Calculations on the (10-10) surface of LaScCu4 [P6/mmm] (11.0 Å film) with hybrid DFT (HSE06) yield a calculated VBM–CBM gap of 0.00 eV.

Calculations on a (010)-oriented CFSr surface [C2/m, #12] (d_slab = 10.2 Å) with HSEsol yield a calculated lowest direct bandgap of 4.576 eV.

With PET-OMAD-S (machine-learned potential), we obtain for CdMg3S3Se3Zn2 [Cm, #8] a ΔE_f of -0.99 eV per atom.

With rev-vdW-DF2, we obtain for the point defect Ta_Hf⁰ (next to 3 S and 3 Se) in Hf2S2Se4Ta [P3m1, #156] (simulation box of 36 atoms) a mean density of states in a window of roughly ±0.4 eV centred on E_F of 0.348 states/eV per atom.

Calculations on Ge2HfRh3 [P6_3/mmc, #194] with DFT (r2SCAN) yield a lattice parameter a of 4.243 Å and a lattice constant c of 11.65 Å.

With DFT (r2SCAN), we obtain for a neutral Ti vacancy (site 2 of 3) in H2Ti6O13 [C2/m] (42-atom cell) a cell spin magnetic moment of 4 Bohr magnetons and a largest local spin magnetic moment μ_spin of 0.714 Bohr magnetons.

With HSE03, we obtain for NbPV [P31m, #157] a mean density of states in a window of roughly ±0.4 eV centred on E_F of 0.507 states/eV per atom.

Calculations on orthorhombic indium monosulfide with PBE0-1/3 yield a calculated VBM–CBM gap of 2.72 eV. In the lab, it shows a band gap of 1.9 eV (orthorhombic).

Calculations on the point defect V_O⁰ (4-fold site) in MgO6WZn2 [R3, #146] (simulation box of 40 atoms) with RS-DDH yield a calculated largest gap near E_F of 2.614 eV and a calculated highest occupied to lowest unoccupied eigenvalue gap of 2.614 eV.

With hybrid DFT (HSE06), we obtain for ordered SrPb2I2.5Br3.5 [Pm, #6] (remark: doubtful) a direction-averaged hole mass m_h (harmonic mean) of 1.323 m_e.

Calculations on a (110)-oriented AuInPdY surface [F-43m, #216] (d_slab = 4.8 Å) with hybrid DFT (HSE06) (remark: doubtful) yield a mean density of states in a window of roughly ±0.2 eV centred on E_F of 0.476 states/eV per atom.

With HSE06+D3(BJ), we obtain for a two-dimensional (2D) nanosheet of AlNi5Se2 [I4/mmm, #139] (1L) a calculated VBM–CBM gap of 0.00 eV.

With DFT (PBEsol), we obtain for CdMg2S2Se [Cmc2_1, #36] a V/N of 24.3 A^3/atom.

Calculations on the point defect V_Se⁰ (site 2 of 3) in Pb7Se3Te4 [Cm, #8] (42-site supercell, all Δμ = 0 relative to the elemental phases) with MACE-MPA-0 (machine-learned potential) yield an E_form of 1.75 eV.

Calculations on a (010)-oriented Nb5PdRu6 surface [Immm, #71] (d_slab = 10.1 Å) with hybrid DFT (HSE06) yield a work function φ of 3.89 eV.

With hybrid DFT (HSE06), we obtain for a (11-20)-oriented CoFeNi2 surface [P-3m1, #164] (d_slab = 3.7 Å) a calculated VBM–CBM gap of 0.00 eV.